Computed values

PBEsol on HSE06 bands + SOC predicts that ordered In0.5Ga0.5N (space group P3m1) has a basal-plane hole mobility at room temperature of 57.71 cm²/(V s), a hole mobility along the c axis at room temperature of 34.46 cm²/(V s), a hole mobility along the stress direction at room temperature of 34.46 cm²/(V s) and a 300 K mobility of holes averaged over directions perpendicular to the stress of 57.71 cm²/(V s).

SOGGA gives Cd9Li (space group P4/mmm) an electronic density of states near the Fermi level (within about 0.2 eV) of 0.322 states/eV per atom.

PBEsol+D3(BJ) gives Ag2CuSbTe4 (space group I-42m) (remark: doubtful: it includes the strain energy of another functional's geometry) a formation energy per atom of 0.15 eV/atom.

r2SCAN+D4 predicts that ordered Ga0.6Al0.4P0.8As0.2 (space group R3m) has a calculated E_gap of 1.74 eV.

rev-vdW-DF2 gives TaPt2S3Te3 (space group Cm) (remark: doubtful: it includes the strain energy of another functional's geometry) a formation energy per atom of -0.47 eV/atom.

HISS gives ordered Sr1.5Ca0.5Si0.5Ge0.5O4 (space group C2) a calculated E_gap of 6.37 eV.

GGA-PBEsol predicts that NaNiCl3 (space group R-3) has a bulk modulus of 36 GPa.

r2SCAN+SOC predicts that LaPdGa (space group Imm2) has an electronic density of states near the Fermi level (within about 0.4 eV) of 0.617 states/eV per atom.

DFT-LDA predicts that Ga2SbTe4 (space group I4/m) has a volume of 28.7 A^3/atom.

HSE predicts that ordered Zn0.6Mg0.4S0.2Te0.8 (space group R3m) (constrained to the Cd3Mg2STe4 lattice) has a mean nearest-neighbor separation of 2.700 Å and an avg. NN distance at the Zn site (4 neighbors) of 2.743 Å.

HSE gives hexagonal Ti3Sn (remark: without LO-TO splitting) a top zone-centre optical mode of 283 1/cm.

MACE-MPA-0 (machine-learned potential) predicts that In5NP2As2 (space group R3m) has a C44 of 21.18 GPa, an isotropic Poisson ratio (VRH) of 0.335, a Vickers hardness (empirical model) of 3.669 GPa, a polycrystalline P-wave velocity of 4.335 km/s, a transverse elastic wave velocity in the polycrystal of 2.158 km/s and a Debye temperature Θ_D from the average sound velocity of 245.1 K.

GGA-PBEsol gives KOsF6 (space group R-3m) (remark: without LO-TO splitting) a top zone-centre optical mode of 668 1/cm.

HSEsol gives Ag2CdPbO4 (space group I-42m) a calculated E_gap of 0.00 eV.

r2SCAN+rVV10 gives HfNbSe3Te (space group P3m1) an electronic density of states near the Fermi level (within about 0.2 eV) of 0.497 states/eV per atom.

GGA-PBEsol predicts that Zr5V (space group C2/m) has a volume of 20.5 A^3/atom.

GGA-PBEsol gives Au3AgZn4 (space group R-3m) (5 GPa) a volume of 14.8 A^3/atom.

r²SCAN gives Ti2CoAl8 (space group P4/mmm) an ab-plane electron-phonon resistivity at room temperature of 14.49 μΩ·cm, a 300 K lattice-scattering resistivity along c of 36.22 μΩ·cm, an electron-phonon coupling strength λ of 0.322 and an electron MFP at room temperature of 10.45 nm.

MACE-MPA-0 (machine-learned potential) gives LiIBr2 (space group P63/mmc) a volume of 31.0 A^3/atom.

r2SCAN+rVV10 predicts that SnSe (space group P3m1) (+2.4% equibiaxial strain in (0001), other strain components zero) (remark: without LO-TO splitting) has a top zone-centre optical mode of 195 1/cm.

r²SCAN predicts that Ti2Ni (space group I4/mmm) (constrained to the Ti2Au lattice) has an electronic density of states near the Fermi level (within about 0.2 eV) of 0.989 states/eV per atom, an average Fermi velocity of 2.912 10⁵ m/s, an orientationally averaged unscreened plasma frequency of 4.071 eV, an in-plane Drude plasma frequency of 3.937 eV, an intraband plasma energy for polarisation parallel to the c axis of 4.328 eV and a directionally averaged resistivity–mean free path product of 10.61 10⁻¹⁶ Ω m².

r²SCAN predicts that Ag2HgSiTe2Se2 (space group Pc) (remark: doubtful) has a mean high-frequency relative permittivity of 9.083 and an orientationally averaged refractive index in the long-wavelength limit of 3.014.

DFT-LDA gives Nb2V3Al (space group R-3m) a volume of 14.6 A^3/atom.

HSE gives In4Al2AsPSb4 (space group C2) (1 GPa) a calculated minimum direct energy gap of 0.758 eV.

r²SCAN predicts that SrMnCuP2 (space group I-4m2) (remark: not the ground state) has a calculated E_gap of 0.00 eV.

GGA-PBEsol gives In2AlGaNAs3 (space group Cm) (remark: doubtful: the gap is so narrow that the bands may be crossed or inverted) a calculated minimum direct energy gap of 0.079 eV.

HSE predicts that Nb2MoRu (space group Fm-3m) has an electronic density of states near the Fermi level (within about 0.2 eV) of 0.313 states/eV per atom and an average Fermi velocity of 4.790 10⁵ m/s.

r²SCAN predicts that Lu3ScB8 (space group P6/mmm) has an electronic density of states near the Fermi level (within about 0.4 eV) of 0.262 states/eV per atom and an enthalpy of mixing ΔH_mix from the P6/mmm end members ScB2 and LuB2 of 5.705 meV per atom.

As measured, SiO2 (amorphous) has an electronic permittivity of 2.15 (high-frequency dielectric constant). As measured, SiO2 (amorphous, fused quartz) has a refractive index of 1.46 (visible). AM05 predicts that orthorhombic tridymite (SiO2) (space group C2221) has a mean high-frequency relative permittivity of 2.201 and an orientationally averaged refractive index in the long-wavelength limit of 1.484.

r2SCAN+rVV10 predicts that Sr2SCl2 (space group P-3m1) (remark: doubtful) has a harmonic mean of the directional hole effective masses of 1.291 m_0.

HSE12s gives Ge3Si5 (space group R3m) a calculated E_gap of 0.95 eV.

vdW-DF-C09 predicts that Al3PSb2 (space group I-4m2) ((110) in-plane biaxial strain of -1%) has a calculated E_gap of 0.86 eV.